Calculated properties

We ran r2SCAN meta-GGA on BaCaYRu4Si4 (Cmmm) and found that its formation energy from the elements is -0.79 eV per atom.

When CaIn2P2 (P63/mmc) is calculated with HSE06+D3, the formation energy from the elements is -0.73 eV per atom.

We ran r2SCAN meta-GGA on wolframite InTaO4 (P2/c) and found that its formation energy from the elements is -2.64 eV per atom.

We ran r2SCAN meta-GGA on ZrTa2SnC2 (P-6m2) and found that its formation energy from the elements is -0.67 eV per atom.

We ran r2SCAN meta-GGA on Ti5S8 (C2/m) and found that its formation energy from the elements is -1.61 eV per atom.

We ran r2SCAN meta-GGA on RbAg2Se2 (P-3m1) and found that its formation energy from the elements is -0.49 eV per atom.

When Pb2Lu11Y11O36 (Pm) is calculated with r2SCAN meta-GGA, the formation energy from the elements is -3.56 eV per atom.

When CsNa3Li12Ge4O16 (I4/m) is calculated with r2SCAN meta-GGA, the formation energy from the elements is -2.08 eV per atom.

We ran r2SCAN meta-GGA on CrHf2N4 (P63/mmc) and found that its formation energy from the elements is -1.38 eV per atom.

We ran r2SCAN meta-GGA on Pd13Be11Ga2 (P4/mmm) and found that its formation energy from the elements is -0.57 eV per atom.

We ran r2SCAN+U on MgFe2O4 (R-3m) and found that its formation energy from the elements is -2.00 eV per atom. In the lab, MgFe2O4 (magnesioferrite, Fd-3m) shows a formation enthalpy of -1441.5 kJ/mol (298.15 K).

When HfTa2Fe2CuInSb2 (Imm2) is calculated with r2SCAN meta-GGA, the formation energy from the elements is -0.12 eV per atom.

We ran r2SCAN meta-GGA on TbPdTl (P-62m) and found that its formation energy from the elements is -0.74 eV per atom.

We ran HSE06 hybrid DFT on LiHf2O4F (Cmcm) and found that its formation energy from the elements is -3.37 eV per atom.

When Sb2O3 (P2_1/c) (spin polarisation off) is calculated with r2SCAN+rVV10, the formation energy from the elements is -1.42 eV per atom. In experiments on Sb2O3 (II, octahedral, Fd-3m), the formation enthalpy is -166.6 kcal/mol, or -1.445 eV/atom (298 K).

When Ti7V2B6C5 (Cmmm) is calculated with r2SCAN meta-GGA, the formation energy from the elements is -0.97 eV per atom.